First-principles data

Q: What does r2SCAN give for an O atom (bonded to 1 In, 2 Ga and 1 Zn; 3.87 Å from the defect) at an O vacancy (charge +2; the missing O was bonded to 3 Ga; nearest metals Ga at 2.3 Å, Ga at 2.3 Å, Ga at 2.9 Å, Zn at 3.0 Å and Ga at 3.0 Å) in amorphous In-Ga-Zn oxide (In:Ga:Zn = 1:4:1) (remark: not checked against measurements; a learned potential made the glass; includes a lasting rearrangement of the glass; without the cell's charged background, about 0.2 eV higher per unit of positive charge; with the core hole its sign may differ)?
A: The O 1s BE shift (initial state only) vs. mean O BE of the defect-free film is 0.10 eV and the initial-state O 1s core-level binding energy shift relative to the same atom in the defect-free structure is -0.22 eV.

Q: What does PBEsol on HSE06 geometries give for an O vacancy with added N (charge -1; 0.3 Å into the monoclinic HfO2 from the interface; nearest its centre are N at 0.0 Å, Si at 1.7 Å and Hf at 2.1 Å) in a stack of interface model of monoclinic HfO2(001) on a-SiO2 (remark: atoms' shifts narrowly missed their lab check; one small model of the interface)?
A: The Si 2p ΔBE due to the defect (initial state, single atom, r = 1.7 Å from the defect centre) is -0.94 eV, the initial-state contribution to the defect-induced Hf 4f binding-energy shift ΔEB of an individual atom 2.1 Å from the defect center (algebraically lower of 2 distinct shifts at that distance) is -0.73 eV, the defect-induced Hf 4f BE shift without final-state effects (one atom 2.1 Å from the defect center, higher signed value of the 2 site types there) is -0.61 eV, the O 1s ΔBE due to the defect (initial state, single atom, r = 2.6 Å from the defect centre) is -0.69 eV, the O 1s ΔBE due to the defect (initial state, single atom, r = 2.7 Å from the defect centre) is -0.49 eV and the O 1s ΔBE due to the defect (initial state, single atom, r = 2.8 Å from the defect centre) is -0.33 eV.